According to PET-OMat-S (machine-learned potential), the (100) surface of ordered Ga0.5Al0.5N in Pmn2_1 (6.3 Å film) has an E_surf of 1.9 J/m2.
According to PBE, zinc-blende AlP in F-43m has an average electron effective mass of 0.32 m₀.
At the PBE level, the (11-20) surface of lithium niobite (LiNbO2) (7.3 Å film) shows a VBM depth below vacuum of 3.1 eV.
According to PBEsol, As at a substitutional site in bct tin in I4/mmm (1 in 32) has a lattice constant a of 3.972 Å, a unit-cell parameter c of 3.345 Å, an average bond length at the dopant site (14 nearest neighbors) of 3.597 Å and a relative variation of the volume per atom of 0.240 %.
According to PBE, the (11-20) surface of YRbS2 in R-3m (8.2 Å film) has a VBM depth below vacuum of 4.5 eV.
According to PBE, the (10-10) surface of InScS3 in P63/mmc (14.4 Å film) has a VBM depth below vacuum of 5.6 eV.
According to PBEsol, TlLi3Te3 in Pm-3m has an average DOS within approximately ±0.4 eV of the Fermi level of 0.409 states/eV per atom.
At the PBEsol level, SnSi4C2Ge3 in Cm shows an average DOS within approximately ±0.2 eV of the Fermi level of 0.074 states/eV per atom.
According to r2SCAN, a (110)-cut slab of Cu (copper) (about 11 Å thick) has an E_vac − E_F of 4.4 eV.
At the PBE0 level, the (001) surface of Al2Ga2SiO8 in C2/m (14.9 Å film) shows an EA of 3.9 eV.
At the PW91 level, Ti2HfC3 in P-3m1 shows an average DOS within approximately ±0.4 eV of the Fermi level of 0.161 states/eV per atom.
According to PBEsol, the (10-10) surface of PtMn3 in P6_3/mmc (8.9 Å film) (remark: doubtful) has a density of states at the Fermi level of 0.864 states/eV per atom.
At the PBE+D3 level, a Si-on-Al substitution in rhombohedral aluminum fluoride (1 in 8) shows a M_tot per cell of 0.999 μ_B and a largest local magnetic moment (spin contribution) of 0.405 μ_B.
At the PET-OMat-S (machine-learned potential) level, MoN (molybdenum mononitride) in I4/mmm shows a formation energy from the elements of -0.3 eV per atom. Measurements on MoN (phase not stated) find a formation enthalpy of -0.369 eV/atom.
At the PBE level, InGa2Bi3 in P3m1 shows an average DOS within approximately ±0.4 eV of the Fermi level of 0.161 states/eV per atom.
According to WC, the (110) surface of ZnRu2Si in P4/mmm (6.2 Å film) has a calculated band-gap energy of 0.0 eV.